formula; space group; case; theory; remark; result; experimental value
Sc1 Si1 Ti1; P4/nmm, no. 129; (0 0 1) slab, 14.3 Å slab; WC; -; mean density of states in a window of roughly ±0.2 eV centred on EF 0.850 states/eV per atom; -
Al2 Cu3 Hf2 Ni1; P3m1, no. 156; (112̄0) slab, 4.1 Å slab; r2SCAN+rVV10; doubtful: it includes the strain energy of another functional's geometry; surface energy σ 2.20 J/m^2; -
Ni1 Sb1 Sn1; Pmn2₁, no. 31; (0 1 0) slab, 10.9 Å slab; mBEEF; doubtful; mean density of states in a window of roughly ±0.2 eV centred on EF 0.561 states/eV per atom; -
As3 Cd1 Cs1 Mg3; Pmm2, no. 25; neutral As(Mg) (site 1 of 3), 32-site supercell; MS-B86bl; -; "net spin magnetization integrated over the cell 0.999 Bohr magnetons; maximum site-projected spin moment 0.204 Bohr magnetons"; -
Ba3 Ga2 Zn4; C2/m, no. 12; Cd(Zn) (next to 2 Ga and 1 Zn), 1/12 substitution; r²SCAN; doubtful: it includes the strain energy of another functional's geometry; substitutional energy -0.09 eV; -
Ba1 Bi1 Cu1 Se3; P2₁/m, no. 11; -; HSE; -; calculated band gap 1.47 eV; -
Ca1 Cu1 In2; Cmcm, no. 63; (0 1 0) slab, 5.3 Å slab; HSE; -; calculated band gap 0.00 eV; -
ordered GaP₀.₆As₀.₄; Imm2, no. 44; (1 0 0) slab, 7.8 Å slab; r²SCAN; -; calculated minimum vertical band gap 1.440 eV; GaP0.6As0.4 (alloy, F-43m): smallest direct gap = 2.16 eV (polycrystal, 1e+17 carriers per cm³, 300 K, electroreflectance)
Cu3 Sn1; I4/mmm, no. 139; (1 0 0) slab, 9.6 Å slab; r²SCAN; -; mean density of states in a window of roughly ±0.2 eV centred on EF 0.286 states/eV per atom; -
Ca5 S8 Y3; R3̄m, no. 166; -; r²SCAN; -; "lattice parameter along the a axis 7.916 Å; c-axis length 19.54 Å"; -
Co1 Ir2; C2/m, no. 12; -; SOGGA; -; "mean density of states in a window of roughly ±0.2 eV centred on EF 1.187 states/eV per atom; spin polarisation of the electronic states near the Fermi level -1.60 %; maximum site-projected spin moment 1.535 Bohr magnetons"; -
F6 Ga1 In2 Na1; Fm3̄m, no. 225; Al(Ga), 1/4 substitution; DFT-LDA; doubtful: it includes the strain energy of another functional's geometry; substitutional energy -3.78 eV; -